compound & symmetry & case & functional & result \\
\hline
WC-type zirconium monotelluride(11-20) & - & d$_{slab}$ = 7.6 Å & DFT-PBEsol & VBM depth below vacuum 3.87 eV \\
GeSiN$_2$O(100) & P2$_1$, monoclinic & d$_{slab}$ = 4.8 Å & DFT-PBEsol & calculated band gap E$_g$ 2.75 eV \\
chalcopyrite cadmium germanium phosphide(110) & - & d$_{slab}$ = 8.1 Å & DFT-r2SCAN & VBM depth below vacuum 5.56 eV \\
Ni$_2$In$_3$(10-10) & P-3m1, trigonal & d$_{slab}$ = 3.8 Å & DFT-r2SCAN & vacuum work function 4.30 eV \\